Simulation summary

| compound | theory | remark | result |
|---|---|---|---|
| glassy Si26.1Al7.6Zr4.2O42.9N19.3 | r²SCAN+rVV10 | a learned potential made the glass | mass density (ρ) 3.071 g/cc; Young's modulus 132 GPa; mean cationic coordination number ⟨CN⟩ 4.23; average bond length 1.769 Å; per-atom formation energy -2.41 eV atom⁻¹ |
| amorphous In56Mg21Ge16Zn7 oxide | r²SCAN+rVV10 | a learned potential made the glass | mass density (ρ) 5.806 g/cc; Young's modulus 109 GPa; mean cationic coordination number ⟨CN⟩ 5.16; average bond length 2.074 Å; per-atom formation energy -1.97 eV atom⁻¹ |
| melt-quenched amorphous Co-B-Y (10 at.% B and 5 at.% Y, balance Co) | r2SCAN | a learned potential made the glass | mass density (ρ) 8.215 g/cc; average coordination number Z 12.2; average bond length 2.505 Å; per-atom formation energy 0.0503 eV atom⁻¹ |
| glassy Hf-Mg-Nb-Al-O (cation ratio Hf:Mg:Nb:Al = 64:19:10:7) | r²SCAN+rVV10 | a learned potential made the glass | mass density (ρ) 7.828 g/cc; Young's modulus 139 GPa; mean cationic coordination number ⟨CN⟩ 6.04; average bond length 2.068 Å; per-atom formation energy -3.49 eV atom⁻¹ |
| glassy Si22.6La12.9B4.8O35.2N24.4 | r²SCAN+rVV10 | a learned potential made the glass | mass density (ρ) 4.210 g/cc; Young's modulus 101 GPa; mean cationic coordination number ⟨CN⟩ 4.94; average bond length 2.084 Å; per-atom formation energy -2.41 eV atom⁻¹ |
| glassy (Ge0.78Si0.22)O2 | r²SCAN+rVV10 | a learned potential made the glass | mass density (ρ) 3.460 g/cc; Young's modulus 50.6 GPa; mean cationic coordination number ⟨CN⟩ 4.05; average bond length 1.724 Å; per-atom formation energy -1.98 eV atom⁻¹ |
| amorphous Hf49Ti29Al22 oxide | r²SCAN+rVV10 | a learned potential made the glass | mass density (ρ) 6.824 g/cc; Young's modulus 146 GPa; mean cationic coordination number ⟨CN⟩ 5.88; average bond length 2.013 Å; per-atom formation energy -3.49 eV atom⁻¹ |
| amorphous Ti59Zr22Al19 | r2SCAN | a learned potential made the glass | mass density (ρ) 4.837 g/cc; average coordination number Z 12.1; average bond length 2.954 Å; per-atom formation energy -0.0513 eV atom⁻¹ |
| glassy Te-Si-Se (30 at.% Si and 15 at.% Se, balance Te) | r²SCAN+rVV10 | a learned potential made the glass | mass density (ρ) 4.270 g/cc; Young's modulus 15.4 GPa; average coordination number Z 2.65; average bond length 2.510 Å; per-atom formation energy -0.0649 eV atom⁻¹ |
| glassy In-Sn-Zr-O (cation ratio In:Sn:Zr = 77:18:5) | r²SCAN+rVV10 | a learned potential made the glass | mass density (ρ) 6.748 g/cc; Young's modulus 115 GPa; mean cationic coordination number ⟨CN⟩ 5.75; average bond length 2.144 Å; per-atom formation energy -1.89 eV atom⁻¹ |
| amorphous Ti50Si34Ta16 oxide | r²SCAN+rVV10 | a learned potential made the glass | mass density (ρ) 3.909 g/cc; Young's modulus 82.7 GPa; mean cationic coordination number ⟨CN⟩ 4.85; average bond length 1.825 Å; per-atom formation energy -3.11 eV atom⁻¹ |
| glassy (Ti0.73Ge0.18Si0.09)O2 | r²SCAN+rVV10 | a learned potential made the glass | mass density (ρ) 3.809 g/cc; Young's modulus 98.8 GPa; mean cationic coordination number ⟨CN⟩ 5.13; average bond length 1.886 Å; per-atom formation energy -2.96 eV atom⁻¹ |